monoclinic Br4 K1 Rb2 Tl1 [P2/m], on the lattice of Rb2KTlI4 | HSE06 | calculated VBM–CBM gap: 4.67 eV
Pt2AuCu5 [I4/mmm] | HSE06 | calculated VBM–CBM gap: 0.00 eV
Al2O3 [R3m] | DD-r²SCANH | calculated VBM–CBM gap: 8.00 eV; vs experiment: Al2O3 (phase not stated): band gap 8.8 eV (direct)
cubic zinc(II) selenide | GLLB-SC | calculated VBM–CBM gap: 2.29 eV; vs experiment: band gap 2.7 eV (p-type)